Computed values

Within HSE, lithium incorporated on the nickel sublattice (Li_Ni) (next to 4 Cu, 1 Sb and 3 Sn) in trigonal Cu₃Ni₆SbSn₂ (P3̄m1) (site fraction 1/24) is found to have a mean density of states in a window of roughly ±0.4 eV centred on EF of 0.356 states/eV per atom. Within HSE, monoclinic Ca₅Pt₂ (C2/c) is found to have a mean density of states in a window of roughly ±0.4 eV centred on EF of 0.438 states/eV per atom. Within TM, nickel incorporated on the platinum sublattice (Ni_Pt) (next to 6 Pt and 6 Rh) in trigonal Pt₇Rh₂ (P3̄1m) (site fraction 1/21) (remark: doubtful) is found to have a mean density of states in a window of roughly ±0.4 eV centred on EF of 1.619 states/eV per atom and a total magnetic moment per cell of 0.011 μB. A neutral nickel-on-antimony antisite defect (Ni_Sb) (5-fold site) in triclinic Ni₃Sb₂Sn₂ (P1) (supercell of 35 atoms) was studied in HSE, where its mean density of states in a window of roughly ±0.4 eV centred on EF equals 0.318 states/eV per atom. Mg15Sc (P-6m2) was studied in HSE12s, where its mean density of states in a window of roughly ±0.4 eV centred on EF equals 0.414 states/eV per atom. Within r2SCAN+SOC, triclinic Cu₈HfIn₃ (P1) is found to have a mean density of states in a window of roughly ±0.4 eV centred on EF of 0.261 states/eV per atom. A neutral magnesium monovacancy (V_Mg) (site 3 of 5) in tetragonal AgInMg₁₄ (P4/mmm) (supercell of 32 atoms) was studied in r2SCAN+rVV10, where its mean density of states in a window of roughly ±0.4 eV centred on EF equals 0.408 states/eV per atom. A neutral mercury-on-palladium antisite defect (Hg_Pd) (next to 6 Hg and 3 La) in trigonal HgLaPd (P31m) (supercell of 27 atoms) was studied in r²SCAN, where its mean density of states in a window of roughly ±0.4 eV centred on EF equals 0.661 states/eV per atom.